Ti4MoCo (space group Cmmm) by r2SCAN -> stiffness matrix element C44 54.7 GPa, stiffness matrix element C55 85.4 GPa, stiffness matrix element C66 53.5 GPa
monoclinic Sr3Pt4Ge2 (space group #12) by r2SCAN -> stiffness matrix element C44 31.4 GPa, stiffness matrix element C55 23.0 GPa, stiffness matrix element C66 13.7 GPa, stiffness matrix element C15 -6.3 GPa, stiffness matrix element C25 -14.7 GPa, stiffness matrix element C35 4.7 GPa
tetragonal Ba2Sc2Sb2As (space group #139) by r²SCAN+rVV10 -> lightness in the CIE L*a*b* color space 68, a* value 0.00, CIE 1976 b* coordinate -3, C*_ab 3
La4CoPt (space group C2/c) by r2SCAN -> R at λ = 450 nm 49 %, R at λ = 550 nm 49 %, R at λ = 633 nm 48 %, R at λ = 650 nm 48 %
rhombohedral Ba4YRe2O12 (space group #166) by r2SCAN -> first-neighbor distance r(Re–O) 1.83 Å, first-neighbor distance r(Y–O) 2.22 Å, first-neighbor distance r(Ba–O) 2.81 Å
triclinic TiV5 (space group #2) by r2SCAN -> volume per atom 14 Å³ per atom
monoclinic C4H2Cl2N4O3 (space group #14) by r²SCAN+rVV10 -> average QTAIM charge of C 0.77 e, average QTAIM charge of H 0.63 e, average QTAIM charge of O -0.60 e, average QTAIM charge of N -0.55 e, average QTAIM charge of Cl -0.15 e
ZrPtCu (space group I4mm) by r2SCAN -> Im ε_inter at ħω = 3 eV 13, Im ε_inter at ħω = 5 eV 13
cubic Fr2NaAcF6 (space group #225) by r²SCAN+SOC -> VB spin splitting 0.00 meV, valence-band spin-splitting coefficient α 0.00 eV Å, conduction-band spin splitting Δ_c 0.00 meV, CB spin-splitting coefficient α 0.00 eV Å
monoclinic Pa8HfS17 (space group #12) by r2SCAN -> ρ × λ (worst axis) 156 ×10⁻¹⁶ Ω m², spin polarization of the current 100 %
monoclinic Na2TeO3 (space group #14) by r²SCAN shifted to the HSE06 gap -> direct absorption onset at α = 1 μm⁻¹ 4.49 eV, calculated absorption edge offset above E_g 0.07 eV, direct absorption onset at α = 10 μm⁻¹ 4.76 eV, α_dir(589 nm) 0.00 per μm, ideal PCE at 0.5 μm absorber thickness (direct transitions only) 0.0 %
Pd4Cu7Au (space group P-3m1) by r2SCAN -> free-carrier plasma energy without interband screening 6.64 eV, lowest principal unscreened plasma frequency 6.58 eV, −ε′/ε″ (633 nm) 0.68, solar absorptance at zero transmittance 31 %, T_vis of a 10 nm film 31 %, width of the hyperbolic region 0.00 eV
Ca2Ag5Zn (space group Cmcm) by r2SCAN -> width of the hyperbolic region 0.00 eV, mean ε2 over 800–2500 nm (interband only, no Drude term) 48
orthorhombic NaNdGa4S8 (space group #70) by r2SCAN -> CBM effective mass 0.71 m0
triclinic C12H20N2O2 (space group #2) by r²SCAN+rVV10 -> volume per atom 8 Å³ per atom
monoclinic Sr2Al2GeO7 (space group #4) by r2SCAN -> average QTAIM charge of Sr 1.66 e, average QTAIM charge of Al 2.56 e, average QTAIM charge of Ge 2.43 e, average QTAIM charge of O -1.55 e
tetragonal Cu4Sb (space group #87) by r2SCAN -> Fermi-level density of states 0.28 per eV per atom
Li3Mg2NbO6 (space group Fddd) by r2SCAN -> 4d orbital population per Nb atom (occupied states) 2.6, centroid of the occupied Nb 4d PDOS (E_VBM = 0) -3.52 eV, 2p orbital population per O atom (occupied states) 5.2, centroid of the occupied O 2p PDOS (E_VBM = 0) -1.83 eV
distorted perovskite SrHfS3 by r2SCAN -> first-neighbor distance r(Hf–S) 2.43 Å, first-neighbor distance r(Sr–S) 3.06 Å
ScAl (space group Pbcm) by r2SCAN -> shortest Al–Al distance 2.66 Å, first-neighbor distance r(Sc–Al) 2.85 Å
La3Co3Sn (space group P63/m) by r2SCAN -> D(E_F) with spin-orbit interaction 0.73 per eV per atom
tetragonal La2RhPt3Al4 (space group #115) by r2SCAN -> ε_1 at 633 nm -4.7, imaginary dielectric function ε_2(633 nm) 14
cubic Ta4Ni2C (space group #227) by r2SCAN -> Im ε_inter at ħω = 3 eV 16, Im ε_inter at ħω = 5 eV 12
rhombohedral Ba2AgP (space group #160) by r²SCAN+rVV10 shifted to the HSE06 gap -> ordinary-ray index of refraction at a wavelength of 589 nm 3.36, refractive index for 589 nm light polarised parallel to the c-axis 4.22
cubic Ac3SnN (space group #221) by r²SCAN+rVV10 -> volume per atom 30 Å³ per atom
monoclinic PdCrTe4 (space group #10) by r²SCAN+rVV10 -> K_0 46 GPa
YNi5Al7 (space group Imm2) by r2SCAN -> Y 4d PDOS at E_F (states/eV/Y atom) 0.50, Ni 3d PDOS at E_F (states/eV/Ni atom) 0.38, Al 3p PDOS at E_F (states/eV/Al atom) 0.20
monoclinic HfSnSe3 (space group #11) by r²SCAN+rVV10 -> shear elastic modulus 16.3 GPa, Young's modulus E 41.7 GPa, Poisson ratio 0.28, crystallographic density D_x 6.61 g/cm³, bulk modulus (K) 28.4 GPa, universal anisotropy index A^U 2.4
tetragonal NiPtSnO6 (space group #102) by r²SCAN+U -> B/G 2.26, longitudinal sound velocity 5.70 km/s, transverse sound velocity 3.00 km/s, average speed of sound 3.36 km/s, Debye characteristic temperature 449 K, κ_ph,min 1.3 W m-1 K-1
hexagonal Ca2ZrIr3 (space group #194) by r2SCAN -> ε_1 at 633 nm -1.2, imaginary dielectric function ε_2(633 nm) 22
monoclinic Fe6Zn2CN (space group #12) by r2SCAN -> Drude plasma frequency 2.31 eV, rms band velocity at the Fermi level 2.07 ×10⁵ m/s, product of resistivity and mean free path 20.4 ×10⁻¹⁶ Ω m², ħω_p,min 2.06 eV, maximum plasma energy ħω_p 2.63 eV, ρλ product along the best axis 15.3 ×10⁻¹⁶ Ω m²
monoclinic Hf4Ir2In5 (space group #10) by r2SCAN -> absorption cross section per unit volume of a small sphere in water from 400 to 700 nm 14 μm²/μm³, absorption cross section per unit volume of a small sphere in water from 700 to 1350 nm 4.4 μm²/μm³